HSE06 + spin-orbit coupling predicts that holes in the valence band of MgAl₂Se₄ [I4̄, #82] has a Seebeck coefficient at 600 K (doping 1e+18 per cm³) of 749 μV/K, a Seebeck coefficient at 600 K (doping 1e+19 per cm³) of 551 μV/K, a Seebeck coefficient at 600 K (doping 1e+20 per cm³) of 355 μV/K and a Seebeck coefficient at 600 K (doping 1e+21 per cm³) of 173 μV/K.

r2SCAN + spin-orbit coupling predicts that holes in the valence band of ordoñezite (ZnSb₂O₆) has a Seebeck coefficient at 600 K (doping 1e+18 per cm³) of 802 μV/K, a Seebeck coefficient at 600 K (doping 1e+19 per cm³) of 603 μV/K, a Seebeck coefficient at 600 K (doping 1e+20 per cm³) of 405 μV/K and a Seebeck coefficient at 600 K (doping 1e+21 per cm³) of 208 μV/K.

r2SCAN + spin-orbit coupling gives conduction-band electrons in SnS [P1̄, #2] (remark: The undoped crystal's own electrons and holes change the coefficient by 10 μV/K or more up to 10¹⁸ per cm³ at 900 K, and the second set's often at heavier doping and lower temperature too. Those values hang on the gap, and on giving electrons and holes the same relaxation time. r2SCAN usually makes a gap too narrow. HSE06 gives these bands a gap of 0.99 eV) a Seebeck coefficient at 600 K (doping 1e+18 per cm³) of -457 μV/K, a Seebeck coefficient at 600 K (doping 1e+19 per cm³) of -264 μV/K and a Seebeck coefficient at 600 K (doping 1e+20 per cm³) of -105 μV/K.

r2SCAN + spin-orbit coupling gives electrons in ZnGa3ON3 [P1] a Seebeck coefficient at 600 K (doping 1e+18 per cm³) of -370 μV/K, a Seebeck coefficient at 600 K (doping 1e+19 per cm³) of -184 μV/K and a Seebeck coefficient at 600 K (doping 1e+20 per cm³) of -59 μV/K.

r2SCAN + spin-orbit coupling gives conduction-band electrons in Y₇ScO₁₂ [C2/c, #15] a Seebeck coefficient at 600 K (doping 1e+18 per cm³) of -527 μV/K, a Seebeck coefficient at 600 K (doping 1e+19 per cm³) of -331 μV/K, a Seebeck coefficient at 600 K (doping 1e+20 per cm³) of -151 μV/K and a Seebeck coefficient at 600 K (doping 1e+21 per cm³) of -34 μV/K.

r2SCAN + spin-orbit coupling predicts that conduction-band electrons in bodieite (Bi₂(SO₄)(TeO₃)₂) has a Seebeck coefficient at 600 K (doping 1e+18 per cm³) of -742 μV/K, a Seebeck coefficient at 600 K (doping 1e+19 per cm³) of -544 μV/K, a Seebeck coefficient at 600 K (doping 1e+20 per cm³) of -346 μV/K and a Seebeck coefficient at 600 K (doping 1e+21 per cm³) of -150 μV/K.

r2SCAN + spin-orbit coupling predicts that holes in the valence band of Ba₂(C₃O₃N₃)(OCN) [P1̄, #2] (remark: The holes are so heavy that they may hop rather than move in bands, which the calculation assumes) has a Seebeck coefficient at 600 K (doping 1e+18 per cm³) of 798 μV/K, a Seebeck coefficient at 600 K (doping 1e+19 per cm³) of 600 μV/K, a Seebeck coefficient at 600 K (doping 1e+20 per cm³) of 401 μV/K and a Seebeck coefficient at 600 K (doping 1e+21 per cm³) of 202 μV/K.

r2SCAN + spin-orbit coupling gives holes in the valence band of AgScHfS₄ [Imma, #74] (remark: The undoped crystal's own electrons and holes change the coefficient by 10 μV/K or more up to 10¹⁸ per cm³ at 900 K, and the second set's often at heavier doping and lower temperature too. Those values hang on the gap, and on giving electrons and holes the same relaxation time. r2SCAN usually makes a gap too narrow. HSE06 gives these bands a gap of 1.55 eV) a Seebeck coefficient at 600 K (doping 1e+18 per cm³) of 615 μV/K, a Seebeck coefficient at 600 K (doping 1e+19 per cm³) of 419 μV/K, a Seebeck coefficient at 600 K (doping 1e+20 per cm³) of 240 μV/K and a Seebeck coefficient at 600 K (doping 1e+21 per cm³) of 101 μV/K.

HSE06 + spin-orbit coupling predicts that holes in the valence band of HgP₂ [P6₃/mmc, #194] has a Seebeck coefficient at 600 K (doping 1e+18 per cm³) of 5 μV/K, a Seebeck coefficient at 600 K (doping 1e+19 per cm³) of 223 μV/K, a Seebeck coefficient at 600 K (doping 1e+20 per cm³) of 123 μV/K and a Seebeck coefficient at 600 K (doping 1e+21 per cm³) of 110 μV/K.

HSE06 gives electrons in PrRh3C [Pm-3m] a Seebeck coefficient at 600 K (doping 1e+18 per cm³) of -8 μV/K, a Seebeck coefficient at 600 K (doping 1e+19 per cm³) of -8 μV/K, a Seebeck coefficient at 600 K (doping 1e+20 per cm³) of -8 μV/K and a Seebeck coefficient at 600 K (doping 1e+21 per cm³) of -10 μV/K.

HSE06 + spin-orbit coupling predicts that holes in the valence band of C₄H₁₂N₁₂Na₂O₆ [C2/m, #12] has a Seebeck coefficient at 600 K (doping 1e+18 per cm³) of 742 μV/K, a Seebeck coefficient at 600 K (doping 1e+19 per cm³) of 543 μV/K, a Seebeck coefficient at 600 K (doping 1e+20 per cm³) of 344 μV/K and a Seebeck coefficient at 600 K (doping 1e+21 per cm³) of 142 μV/K.

HSE06 + spin-orbit coupling predicts that conduction-band electrons in Mg₁₅ZnO₁₆ [P4/mmm, #123] has a Seebeck coefficient at 600 K (doping 1e+18 per cm³) of -452 μV/K, a Seebeck coefficient at 600 K (doping 1e+19 per cm³) of -258 μV/K and a Seebeck coefficient at 600 K (doping 1e+20 per cm³) of -96 μV/K.

HSE06 + spin-orbit coupling gives holes in YCu2ScO2Se2 [P4mm] a Seebeck coefficient at 600 K (doping 1e+18 per cm³) of 706 μV/K, a Seebeck coefficient at 600 K (doping 1e+19 per cm³) of 509 μV/K, a Seebeck coefficient at 600 K (doping 1e+20 per cm³) of 317 μV/K and a Seebeck coefficient at 600 K (doping 1e+21 per cm³) of 148 μV/K.

r2SCAN + spin-orbit coupling predicts that holes in the valence band of perovskite SrHfS₃ [Pnma, #62] has a Seebeck coefficient at 600 K (doping 1e+18 per cm³) of 593 μV/K, a Seebeck coefficient at 600 K (doping 1e+19 per cm³) of 397 μV/K, a Seebeck coefficient at 600 K (doping 1e+20 per cm³) of 218 μV/K and a Seebeck coefficient at 600 K (doping 1e+21 per cm³) of 105 μV/K.

r2SCAN + spin-orbit coupling predicts that holes in the valence band of stillwellite-type BaBPO₅ has a Seebeck coefficient at 600 K (doping 1e+18 per cm³) of 700 μV/K, a Seebeck coefficient at 600 K (doping 1e+19 per cm³) of 501 μV/K, a Seebeck coefficient at 600 K (doping 1e+20 per cm³) of 304 μV/K and a Seebeck coefficient at 600 K (doping 1e+21 per cm³) of 110 μV/K.

r2SCAN + spin-orbit coupling predicts that holes in the valence band of half-Heusler HfPdSn (remark: The undoped crystal's own electrons and holes change the coefficient by 10 μV/K or more up to 10¹⁹ per cm³ at 600 K and up to 10²⁰ at 900 K, and the second set's often at heavier doping and lower temperature too. Those values, of which some even have their sign reversed, hang on the gap, and on giving electrons and holes the same relaxation time. HSE06 gives these bands a gap of 0.57 eV) has a Seebeck coefficient at 600 K (doping 1e+18 per cm³) of 96 μV/K, a Seebeck coefficient at 600 K (doping 1e+19 per cm³) of 424 μV/K, a Seebeck coefficient at 600 K (doping 1e+20 per cm³) of 270 μV/K and a Seebeck coefficient at 600 K (doping 1e+21 per cm³) of 98 μV/K.

r2SCAN + spin-orbit coupling predicts that holes in the valence band of thenardite-type Cd₂SiO₄ has a Seebeck coefficient at 600 K (doping 1e+18 per cm³) of 842 μV/K, a Seebeck coefficient at 600 K (doping 1e+19 per cm³) of 644 μV/K, a Seebeck coefficient at 600 K (doping 1e+20 per cm³) of 446 μV/K and a Seebeck coefficient at 600 K (doping 1e+21 per cm³) of 256 μV/K.

r2SCAN + spin-orbit coupling predicts that holes in the valence band of Bi₂TeO₆ [P2₁/c, #14] (remark: The holes are so heavy that they may hop rather than move in bands, which the calculation assumes) has a Seebeck coefficient at 600 K (doping 1e+18 per cm³) of 854 μV/K, a Seebeck coefficient at 600 K (doping 1e+19 per cm³) of 655 μV/K, a Seebeck coefficient at 600 K (doping 1e+20 per cm³) of 457 μV/K and a Seebeck coefficient at 600 K (doping 1e+21 per cm³) of 258 μV/K.

HSE06 + spin-orbit coupling predicts that conduction-band electrons in Sb₂TeSe₂ [R3m, #160] has a Seebeck coefficient at 600 K (doping 1e+18 per cm³) of -215 μV/K, a Seebeck coefficient at 600 K (doping 1e+19 per cm³) of -208 μV/K and a Seebeck coefficient at 600 K (doping 1e+20 per cm³) of -100 μV/K.

HSE06 + spin-orbit coupling predicts that conduction-band electrons in GeIr₂Se₅ [P2/m, #10] has a Seebeck coefficient at 600 K (doping 1e+18 per cm³) of -611 μV/K, a Seebeck coefficient at 600 K (doping 1e+19 per cm³) of -413 μV/K, a Seebeck coefficient at 600 K (doping 1e+20 per cm³) of -218 μV/K and a Seebeck coefficient at 600 K (doping 1e+21 per cm³) of -70 μV/K.

r2SCAN + spin-orbit coupling gives holes in the valence band of CaCO₃ [P321, #150] a Seebeck coefficient at 600 K (doping 1e+18 per cm³) of 832 μV/K, a Seebeck coefficient at 600 K (doping 1e+19 per cm³) of 634 μV/K, a Seebeck coefficient at 600 K (doping 1e+20 per cm³) of 436 μV/K and a Seebeck coefficient at 600 K (doping 1e+21 per cm³) of 240 μV/K.

HSE06 + spin-orbit coupling gives conduction-band electrons in YAlTeO₆ [P3̄1c, #163] a Seebeck coefficient at 600 K (doping 1e+18 per cm³) of -521 μV/K, a Seebeck coefficient at 600 K (doping 1e+19 per cm³) of -326 μV/K, a Seebeck coefficient at 600 K (doping 1e+20 per cm³) of -160 μV/K and a Seebeck coefficient at 600 K (doping 1e+21 per cm³) of -91 μV/K.

HSE06 + spin-orbit coupling predicts that holes in the valence band of PbS₂ [I4/mcm, #140] has a Seebeck coefficient at 600 K (doping 1e+18 per cm³) of 110 μV/K, a Seebeck coefficient at 600 K (doping 1e+19 per cm³) of 171 μV/K and a Seebeck coefficient at 600 K (doping 1e+20 per cm³) of 56 μV/K.

HSE06 + spin-orbit coupling predicts that holes in ZnInGaTe2Se2 [P1] has a Seebeck coefficient at 600 K (doping 1e+18 per cm³) of 582 μV/K, a Seebeck coefficient at 600 K (doping 1e+19 per cm³) of 386 μV/K, a Seebeck coefficient at 600 K (doping 1e+20 per cm³) of 211 μV/K and a Seebeck coefficient at 600 K (doping 1e+21 per cm³) of 90 μV/K.

r2SCAN + spin-orbit coupling predicts that holes in the valence band of K(HF)(H₂PO₄) [P2₁/c, #14] (remark: The holes are so heavy that they may hop rather than move in bands, which the calculation assumes) has a Seebeck coefficient at 600 K (doping 1e+18 per cm³) of 781 μV/K, a Seebeck coefficient at 600 K (doping 1e+19 per cm³) of 583 μV/K, a Seebeck coefficient at 600 K (doping 1e+20 per cm³) of 384 μV/K and a Seebeck coefficient at 600 K (doping 1e+21 per cm³) of 185 μV/K.

r2SCAN + spin-orbit coupling gives holes in the valence band of Ba₃TeS₂ [P3̄m1, #164] a Seebeck coefficient at 600 K (doping 1e+18 per cm³) of 579 μV/K, a Seebeck coefficient at 600 K (doping 1e+19 per cm³) of 382 μV/K, a Seebeck coefficient at 600 K (doping 1e+20 per cm³) of 195 μV/K and a Seebeck coefficient at 600 K (doping 1e+21 per cm³) of 80 μV/K.

r2SCAN + spin-orbit coupling predicts that conduction-band electrons in IrBi₂ [P2₁/c, #14] (remark: The undoped crystal's own electrons and holes change the coefficient by 10 μV/K or more up to 10¹⁹ per cm³ at 300 K, up to 10²⁰ at 600 K and up to 10²⁰ at 900 K, and the second set's often at heavier doping and lower temperature too. Those values, of which some even have their sign reversed, hang on the overlap, and on giving electrons and holes the same relaxation time. HSE06 gives these bands a gap of 0.07 eV) has a Seebeck coefficient at 600 K (doping 1e+18 per cm³) of 12 μV/K, a Seebeck coefficient at 600 K (doping 1e+19 per cm³) of -4 μV/K, a Seebeck coefficient at 600 K (doping 1e+20 per cm³) of -108 μV/K and a Seebeck coefficient at 600 K (doping 1e+21 per cm³) of -87 μV/K.

HSE06 + spin-orbit coupling predicts that holes in the valence band of SrCaF₄ [R3̄m, #166] has a Seebeck coefficient at 600 K (doping 1e+18 per cm³) of 840 μV/K, a Seebeck coefficient at 600 K (doping 1e+19 per cm³) of 642 μV/K, a Seebeck coefficient at 600 K (doping 1e+20 per cm³) of 443 μV/K and a Seebeck coefficient at 600 K (doping 1e+21 per cm³) of 247 μV/K.

HSE06 + spin-orbit coupling predicts that conduction-band electrons in Ba₃SrY₂Sb₂O₁₂ [R3, #146] has a Seebeck coefficient at 600 K (doping 1e+18 per cm³) of -474 μV/K, a Seebeck coefficient at 600 K (doping 1e+19 per cm³) of -280 μV/K, a Seebeck coefficient at 600 K (doping 1e+20 per cm³) of -125 μV/K and a Seebeck coefficient at 600 K (doping 1e+21 per cm³) of -69 μV/K.

HSE06 + spin-orbit coupling gives conduction-band electrons in BiAlF₆ [R3̄, #148] (remark: The electrons are so heavy that they may hop rather than move in bands, which the calculation assumes) a Seebeck coefficient at 600 K (doping 1e+18 per cm³) of -818 μV/K, a Seebeck coefficient at 600 K (doping 1e+19 per cm³) of -620 μV/K, a Seebeck coefficient at 600 K (doping 1e+20 per cm³) of -421 μV/K and a Seebeck coefficient at 600 K (doping 1e+21 per cm³) of -221 μV/K.

r2SCAN + spin-orbit coupling predicts that conduction-band electrons in HgZnSe₂ [P4̄m2, #115] (remark: The undoped crystal's own electrons and holes change the coefficient by 10 μV/K or more up to 10¹⁸ per cm³ at 600 K and up to 10¹⁸ at 900 K, and the second set's often at heavier doping and lower temperature too. Those values hang on the gap, and on giving electrons and holes the same relaxation time. r2SCAN usually makes a gap too narrow. HSE06 gives these bands a gap of 0.79 eV) has a Seebeck coefficient at 600 K (doping 1e+18 per cm³) of -210 μV/K and a Seebeck coefficient at 600 K (doping 1e+19 per cm³) of -89 μV/K.

r2SCAN + spin-orbit coupling predicts that conduction-band electrons in IrBiAs [P2₁/c, #14] (remark: The undoped crystal's own electrons and holes change the coefficient by 10 μV/K or more up to 10¹⁹ per cm³ at 300 K, up to 10¹⁹ at 600 K and up to 10²⁰ at 900 K, and the second set's often at heavier doping and lower temperature too. Those values, of which some even have their sign reversed, hang on the gap, and on giving electrons and holes the same relaxation time. r2SCAN usually makes a gap too narrow. HSE06 gives these bands a gap of 0.35 eV) has a Seebeck coefficient at 600 K (doping 1e+18 per cm³) of 21 μV/K, a Seebeck coefficient at 600 K (doping 1e+19 per cm³) of -68 μV/K, a Seebeck coefficient at 600 K (doping 1e+20 per cm³) of -159 μV/K and a Seebeck coefficient at 600 K (doping 1e+21 per cm³) of -63 μV/K.